low-density non-crystalline InGaZnO₄ (mass density 5.24 g/cm³), O atom (bonded to 1 In, 1 Ga and 1 Zn; 2.57 Å from the defect) at interstitial H (charge -1; as a hydroxyl; nearest metals Zn at 2.5 Å, In at 2.7 Å, In at 2.7 Å, Zn at 3.1 Å and In at 3.3 Å) by LAK on r2SCAN geometries (remark: such values missed their lab check; a learned potential made the glass; it may ionize in a larger cell; metals trap two of the electrons, and in HSE06 such forms are almost never as stable as charge +1; includes a lasting rearrangement of the glass) → C_Q(¹⁷O) 3.73 MHz